Computed values

EtCp-covered CoAl(110) with Al/Co termination (1.6 nm² cell) was studied in RPBE//rev-vdW-DF2 (remark: not checked against measurements), where its mean formation energy per adsorbate (0.6 per nm², against CH4(g) and H2(g)) equals 8.01 eV, its mean formation energy per adsorbate (1.3 per nm², against CH4(g) and H2(g)) equals 8.06 eV, its mean formation energy per adsorbate (1.9 per nm², against CH4(g) and H2(g)) equals 8.02 eV, its mean formation energy per adsorbate (2.5 per nm², against CH4(g) and H2(g)) equals 8.27 eV and its mean formation energy per adsorbate (4.4 per nm², against CH4(g) and H2(g)) equals 8.96 eV.
atomic chlorine overlayer on the rhodium (211) surface (1.07 nm² cell) was studied in RPBE//rev-vdW-DF2, where its mean formation energy per adsorbate (0.9 per nm², against Cl2(g)) equals -2.11 eV, its mean formation energy per adsorbate (3.7 per nm², against Cl2(g)) equals -1.90 eV, its mean formation energy per adsorbate (5.6 per nm², against Cl2(g)) equals -1.72 eV, its mean formation energy per adsorbate (7.5 per nm², against Cl2(g)) equals -1.51 eV and its mean formation energy per adsorbate (9.4 per nm², against Cl2(g)) equals -1.25 eV.
an adlayer of NH2 on Ru(10-15) (1.35 nm² cell) was studied in optB88-vdW//rev-vdW-DF2, where its mean formation energy per adsorbate (13.3 per nm², against NH3(g) and H2(g)) equals -0.34 eV and its mean formation energy per adsorbate (14.8 per nm², against NH3(g) and H2(g)) equals -0.17 eV.
Within rev-vdW-DF2, an adlayer of atomic I on Si-terminated PtSi(011) (axes b < a < c) (1.58 nm² cell) (remark: not checked against measurements) is found to have a mean formation energy per adsorbate (7.6 per nm², against I2(g)) of -1.20 eV and a mean formation energy per adsorbate (10.1 per nm², against I2(g)) of -0.77 eV.
OH on γ-phase TiAl(110) with Al termination (1.37 nm² cell) was studied in rev-vdW-DF2 (remark: not checked against measurements; the surface itself rearranges), where its mean formation energy per adsorbate (15.3 per nm², against H2O(g) and H2(g)) equals -1.46 eV, its mean formation energy per adsorbate (17.5 per nm², against H2O(g) and H2(g)) equals -1.41 eV and its mean formation energy per adsorbate (18.3 per nm², against H2O(g) and H2(g)) equals -1.34 eV.
Within r2SCAN+rVV10//rev-vdW-DF2, an adlayer of NH2 on Si-terminated ZrSi2(021) (axes c < a < b) (0.92 nm² cell) (remark: not checked against measurements; the surface itself rearranges; at best metastable in rev-vdW-DF2; may be far too high, as forms that rebuild the surface were set aside) is found to have a mean formation energy per adsorbate (15.3 per nm², against NH3(g) and H2(g)) of -0.24 eV.
an adlayer of NH2 on Ir(111) (1.03 nm² cell) was studied in RPBE//rev-vdW-DF2 (remark: lies above a mixture of thinner and denser layers in rev-vdW-DF2), where its mean formation energy per adsorbate (12.6 per nm², against NH3(g) and H2(g)) equals 0.74 eV and its mean formation energy per adsorbate (13.6 per nm², against NH3(g) and H2(g)) equals 0.87 eV.
the NH₂ adlayer on the Sc/Si-terminated ScSi(010) surface (c < a < b) (1.16 nm² cell) was studied in optB88-vdW//rev-vdW-DF2 (remark: not checked against measurements), where its mean formation energy per adsorbate (0.9 per nm², against NH3(g) and H2(g)) equals -1.48 eV, its mean formation energy per adsorbate (3.4 per nm², against NH3(g) and H2(g)) equals -1.49 eV, its mean formation energy per adsorbate (5.2 per nm², against NH3(g) and H2(g)) equals -1.34 eV and its mean formation energy per adsorbate (6.9 per nm², against NH3(g) and H2(g)) equals -1.25 eV.
an atomic F adlayer on Si-terminated TiSi(210) (b < c < a) (0.97 nm² cell) was studied in optB88-vdW//rev-vdW-DF2 (remark: not checked against measurements), where its mean formation energy per adsorbate (1.0 per nm², against F2(g)) equals -4.25 eV and its mean formation energy per adsorbate (4.1 per nm², against F2(g)) equals -4.16 eV.
SiH adsorbed on Mo(321) (1.11 nm² cell) was studied in r2SCAN+rVV10//rev-vdW-DF2 (remark: at best metastable in rev-vdW-DF2), where its mean formation energy per adsorbate (16.2 per nm², against SiH4(g) and H2(g)) equals -0.97 eV.
atomic oxygen overlayer on the tungsten (110) surface (1.14 nm² cell) was studied in RPBE//rev-vdW-DF2 (remark: the surface itself rearranges; at best metastable in rev-vdW-DF2), where its mean formation energy per adsorbate (19.3 per nm², against O2(g)) equals -2.77 eV.
Within RPBE//rev-vdW-DF2, an adlayer of CN on Al-terminated Al3Ti(110) (1.4 nm² cell) (remark: not checked against measurements; the surface itself rearranges; may be far too high, as forms that rebuild the surface were set aside) is found to have a mean formation energy per adsorbate (7.1 per nm², against CH4(g), NH3(g) and H2(g)) of 2.71 eV and a mean formation energy per adsorbate (8.6 per nm², against CH4(g), NH3(g) and H2(g)) of 2.78 eV.
Within r2SCAN+rVV10//rev-vdW-DF2, F/NiSi(111) adlayer system with atomic F on the mixed Ni/Si termination (1.16 nm² cell) (remark: not checked against measurements) is found to have a mean formation energy per adsorbate (0.9 per nm², against F2(g)) of -4.77 eV, a mean formation energy per adsorbate (2.6 per nm², against F2(g)) of -4.77 eV, a mean formation energy per adsorbate (5.2 per nm², against F2(g)) of -4.55 eV, a mean formation energy per adsorbate (7.8 per nm², against F2(g)) of -4.36 eV and a mean formation energy per adsorbate (10.4 per nm², against F2(g)) of -4.15 eV.
Within r2SCAN+rVV10//rev-vdW-DF2, CH₃C/Al₃Ta(110) adlayer system with Al termination (1.4 nm² cell) (remark: not checked against measurements; the surface itself rearranges; lies above a mixture of thinner and denser layers in rev-vdW-DF2; may be too high, as it was run without spin) is found to have a mean formation energy per adsorbate (8.6 per nm², against CH4(g) and H2(g)) of 2.82 eV.
Within r2SCAN+rVV10//rev-vdW-DF2, an adlayer of acac on Al-terminated θ-CuAl2(001) (1.46 nm² cell, acac: acetylacetonate) (remark: not checked against measurements; may be too high, as it was run without spin) is found to have a mean formation energy per adsorbate (0.7 per nm², against CH4(g), H2O(g) and H2(g)) of 3.07 eV.
Within optB88-vdW//rev-vdW-DF2, an adlayer of CN on Si-terminated TaSi2(10-12) (1.53 nm² cell) (remark: not checked against measurements; the surface itself rearranges; lies above a mixture of thinner and denser layers in rev-vdW-DF2) is found to have a mean formation energy per adsorbate (7.9 per nm², against CH4(g), NH3(g) and H2(g)) of 2.25 eV.